DFT results

Formula	Symmetry	Method	Result
C12H11Br2NO2	P-1	r²SCAN+rVV10	elastic stiffness constant C44 6.1 GPa; elastic stiffness constant C55 6.9 GPa; elastic stiffness constant C66 5.6 GPa; elastic stiffness constant C14 0.0 GPa; elastic stiffness constant C15 0.6 GPa; elastic stiffness constant C16 -1.1 GPa
CsSn	P-43n	r²SCAN with spin–orbit coupling	VB spin splitting 7 meV; conduction-band spin splitting 0.00 meV
Zn2Mg2La	I4/mmm	r²SCAN	E_form -0.26 eV per atom
ThPa2Fe	Cmcm	r²SCAN	NN Pa–Fe separation 2.55 Å; NN Th–Fe separation 3.06 Å
Sn4Pt2Ni	C2/m	r²SCAN	elastic stiffness constant C46 28.4 GPa
YRhAl	P-62m	r²SCAN	E_form -0.92 eV per atom
Cs2TeBr2F4	I4/mmm	r²SCAN+rVV10	energy separation between the two highest valence bands 1.28 eV
AlGa2Mn3	Cmmm	r²SCAN	Mn 3d PDOS at EF (states/eV/Mn atom) 0.41; Ga 4s PDOS at EF (states/eV/Ga atom) 0.007; Ga 4p PDOS at EF (states/eV/Ga atom) 0.20; Al 3p PDOS at EF (states/eV/Al atom) 0.21
Yb3Ga8	Immm	r²SCAN	R(450 nm) 54 %; R(550 nm) 56 %; R(633 nm) 51 %; R(650 nm) 50 %
ZnAu6Mg5	Immm	r²SCAN	NN Au–Zn separation 2.74 Å; NN Mg–Au separation 2.78 Å
BiRhBa	C2/m	r²SCAN+rVV10	mean Bader basin volume V_Bader of Ba 28.5 Å^3; mean Bader basin volume V_Bader of Rh 24.2 Å^3; mean Bader basin volume V_Bader of Bi 35.9 Å^3
SrAgAl	P21/c	r²SCAN	R(450 nm) 53 %; R(550 nm) 59 %; R(633 nm) 66 %; R(650 nm) 66 %
PdNi2Sb6	P-31m	r²SCAN	CIELAB lightness L* 86; a* coordinate in CIELAB color space -2; b* value 0.00; colour coordinate C* (CIELAB) 2
PtScSi3	Cmmm	r²SCAN	imaginary part of the interband dielectric function at 0.5 eV 48; imaginary part of the interband dielectric function at 0.75 eV 33; imaginary part of the interband dielectric function at 1 eV 27; imaginary part of the interband dielectric function at 1.25 eV 21; imaginary part of the interband dielectric function at 1.5 eV 16; imaginary part of the interband dielectric function at 2 eV 18
IrCoZrSc	F-43m	r²SCAN	per-atom electron population of the occupied Sc(3d) states 1.9; occupied Sc 3d band centre relative to EF -2.57 eV; per-atom electron population of the occupied Zr(4d) states 3.1; occupied Zr 4d band centre relative to EF -2.80 eV; per-atom electron population of the occupied Co(3d) states 7.8; occupied Co 3d band centre relative to EF -2.23 eV
Al3TiZr2	P6_3/mmc	r²SCAN	plasma frequency ωp 2.28 eV; root-mean-square Fermi velocity 2.08 ×10⁵ m/s; ρλ 22.1 ×10⁻¹⁶ Ω m²; smallest principal plasma frequency 1.94 eV; largest principal plasma frequency 2.43 eV; resistivity scaling figure of merit ρλ for the best axis 20.1 ×10⁻¹⁶ Ω m²
Ba3Zn2P4	C2/m	HSE06	computed band-gap energy 0.18 eV
C13H10Cl2N2O	P-1	r²SCAN+rVV10	mean atomic volume 10.5 Å^3/atom
La6Ge2Si	Immm	r²SCAN	plasma frequency ωp 1.29 eV; root-mean-square Fermi velocity 1.67 ×10⁵ m/s; ρλ 54.9 ×10⁻¹⁶ Ω m²; smallest principal plasma frequency 1.17 eV; largest principal plasma frequency 1.39 eV; resistivity scaling figure of merit ρλ for the best axis 48.4 ×10⁻¹⁶ Ω m²
InBi3Ag3Se8	R-3m	r²SCAN+rVV10	real dielectric function ε1(633 nm) 23; imaginary part of the dielectric function at 633 nm 13
Ba2NiPoO6	C2/m	r²SCAN+U	electron effective mass along b 0.51 m_0; electron effective mass along a direction 19° from [100] 0.59 m_0; electron effective mass at 19° from the normal to the ab plane 0.83 m_0
GaRu4V3	Pmmm	r²SCAN	saturation magnetic polarisation Js 0.15 T; spin polarization at the Fermi level 68 %
ZrV2Se4	Cm	r²SCAN	elastic stiffness constant C44 49.5 GPa; elastic stiffness constant C55 44.1 GPa; elastic stiffness constant C66 39.7 GPa; elastic stiffness constant C15 -10.2 GPa; elastic stiffness constant C25 7.6 GPa; elastic stiffness constant C35 10.5 GPa
Zn10ZrMg	Pmmm	r²SCAN	CIELAB lightness L* 80; a* coordinate in CIELAB color space 2; b* value -2; colour coordinate C* (CIELAB) 3